{"formula": "quartz-type GaPO4", "xc": "PBEsol", "remark": "without LO-TO splitting", "highest-frequency Γ mode without LO–TO splitting [cm-1]": 1152}